DFT results

Q: What does DFT (PBEsol) give for a (001) film of germania (about 7 Å thick, with Si for the outermost Ge)?
A: The IP is 7.6 eV.

Q: What does WC give for a (110) film of cesium hexabromoplatinate (about 8 Å thick, with I for the outermost Br)?
A: The IP is 5.6 eV.

Q: What does HSE03 give for the (001) surface plane of PbCl2-type barium fluoride (16.0 Å film)?
A: The IP is 8.1 eV.

Q: What does hybrid DFT (HSE06) give for the (11-20) surface of Y3C2Br [P-3m1] (7.2 Å film)?
A: The IP is 2.8 eV.

Q: What does rSCAN give for the (110) surface plane of tetragonal germanium(IV) sulfide [I$\bar{4}$2d, tetragonal] (9.8 Å film)?
A: The IP is 7.0 eV.

Q: What does SCAN give for the (100) surface plane of tetragonal AsGa$_3$Sb$_2$ [I$\bar{4}$m2, tetragonal] (10.6 Å film)?
A: The IP is 4.6 eV.

Task: estimate the DFT (PBE) result for the (11$\bar{2}$0) surface plane of rhombohedral ordered Mg$_{0.75}$Zn$_{0.25}$O [R$\bar{3}$m, rhombohedral] (6.0 Å film).
Answer: IP 4.9 eV

Task: estimate the DFT (PBEsol) result for the (100) surface plane of orthorhombic CGeSi$_2$ [Pmn2$_1$, orthorhombic] (6.6 Å film).
Answer: IP 5.0 eV

Q: What does hybrid DFT (HSE06) give for a sheet of PtS$_4$Sn?
A: The IP is 6.8 eV.

Q: What does revPBE give for the (010) surface plane of orthorhombic GeO$_4$Ti [Cmmm, orthorhombic] (12.9 Å film)?
A: The IP is 7.6 eV.

Q: What does DFT (PBEsol) give for the (10$\bar{1}$0) surface plane of trigonal H$_3$Li$_2$Na [P$\bar{3}$m1, trigonal] (5.3 Å film)?
A: The IP is 4.6 eV.

Q: What does DFT (PBEsol) give for the (110) surface of InN [F-43m] (7.1 Å film)?
A: The IP is 5.3 eV.

Task: estimate the WC result for the (0001) surface plane of rhombohedral Cu$_3$InO$_2$ [R$\bar{3}$m, rhombohedral] (6.5 Å film).
Answer: IP 4.8 eV

Task: estimate the HSE06@PBE result for the (11$\bar{2}$0) surface plane of trigonal AsIZn$_2$ [P3m1, trigonal] (4.2 Å film).
Answer: IP 6.2 eV

Q: What does DFT-LDA give for the (11$\bar{2}$0) surface plane of trigonal ordered AlP$_{0.5}$As$_{0.5}$ [P3m1, trigonal] (7.8 Å film)?
A: The IP is 5.9 eV.

Q: What does r2SCAN+D3(BJ)-ATM give for a sheet of tetragonal BiCaFS$_2$ [P4/nmm, tetragonal] (1 layer)?
A: The IP is 5.0 eV.

Task: estimate the DFT (PBE) result for the (010) surface plane of orthorhombic Ga$_2$InN$_3$ [Imm2, orthorhombic] (10.0 Å film).
Answer: IP 5.8 eV

Task: estimate the DFT (PBE) result for the (001) surface of RuTe2 [Pa-3] (6.5 Å film).
Answer: IP 4.8 eV

Task: estimate the hybrid DFT (HSE06) result for In-site Ge (Ge$_{In}$) (site 2 of 3) in a sheet of GaIn$_5$S$_6$ (1 in 15) (remark: doubtful).
Answer: IP 4.3 eV

Task: estimate the PBEsol+D3 result for the (100) surface of KH2N [P42/ncm] (12.4 Å film).
Answer: IP 3.4 eV

When SiO2 (amorphous) is measured, the ionisation energy is 9.4 eV.
Q: What does HSE06@PBE give for the (001) surface plane of stishovite (silicon dioxide) [P4$_2$/mnm, tetragonal] (8.1 Å film)?
A: The IP is 8.3 eV.

Task: estimate the DFT-LDA result for the (110) surface plane of zinc-blende tin carbide [F$\bar{4}$3m, cubic] (9.0 Å film, hydrogen-capped).
Answer: IP 4.7 eV

Task: estimate the DFT (PBE) result for the (0001) surface of Sc2O3 [P-3m1] (5.5 Å film).
Answer: IP 7.0 eV

Q: What does DFT-LDA give for the (11-20) surface of SiGe [R-3m] (7.9 Å film, hydrogen-capped)?
A: The IP is 4.7 eV.